Co7Al (Fm-3m); DFT (r2SCAN); ΔH_f: -0.07 eV atom⁻¹
Sr3Zn2As2S2 (R-3m); r²SCAN+rVV10; ΔH_f: -1.56 eV atom⁻¹
B6N5 (C2/m); DFT (r2SCAN); ΔH_f: -1.14 eV atom⁻¹
titanium dioxide (TiO2) (C2/m); r²SCAN+U; ΔH_f: -3.26 eV atom⁻¹; vs experiment: TiO2 (phase not stated): formation enthalpy = -939.7 kJ/mol, or -3.246 eV/atom (298.15 K)
AcNbO4 (P2/c); DFT (r2SCAN); ΔH_f: -3.41 eV atom⁻¹
La7Cu8RhO16 (P-1); r²SCANh; ΔH_f: -2.29 eV atom⁻¹
V4Re2Si4O25 (P-1); r²SCAN+rVV10; ΔH_f: -2.42 eV atom⁻¹
LaNiO3 (R-3); DFT (r2SCAN); ΔH_f: -2.44 eV atom⁻¹
YGeBO5 (C2/c); DFT (r2SCAN); ΔH_f: -2.72 eV atom⁻¹
Sc3ZrC2NHF (R3m); DFT (r2SCAN); ΔH_f: -1.59 eV atom⁻¹
Ca2HfTiO6 (R-3); DFT (r2SCAN); ΔH_f: -3.50 eV atom⁻¹
Mo2Pd (P2_1/m); DFT (r2SCAN); ΔH_f: 0.03 eV atom⁻¹
AlCrO3 (P6_3/mmc); DFT (r2SCAN); ΔH_f: -2.83 eV atom⁻¹
NaAgBeSiS4 (I-4); PBE0; ΔH_f: -0.89 eV atom⁻¹
InWMoO4 (P1); DFT (r2SCAN); ΔH_f: -1.70 eV atom⁻¹
KBiTeS (P2_1/m); r²SCAN+rVV10; ΔH_f: -0.81 eV atom⁻¹
EuTi16Ge15O48 (R3); r²SCAN+U+rVV10; ΔH_f: -2.50 eV atom⁻¹
K2Sn2O3 (I2_13); DFT (r2SCAN); ΔH_f: -1.59 eV atom⁻¹
SnSi9 (Cc); DFT (r2SCAN); ΔH_f: 0.05 eV atom⁻¹
CaFe2O4-type magnesium aluminate; hybrid DFT (HSE06); ΔH_f: -3.01 eV atom⁻¹; vs experiment: MgAl2O4 (Fd-3m): formation enthalpy = -2299.9 kJ/mol (298 K)
Nb20Co3Pt6Al (Pm); DFT (r2SCAN); ΔH_f: -0.41 eV atom⁻¹
ZrOSe (P4/nmm); r²SCAN+rVV10; ΔH_f: -2.68 eV atom⁻¹
Cd4ZnTe2Se3 (R3m); DFT (r2SCAN); ΔH_f: -0.68 eV atom⁻¹
TaW3B4 (Cm); DFT (r2SCAN); ΔH_f: -0.51 eV atom⁻¹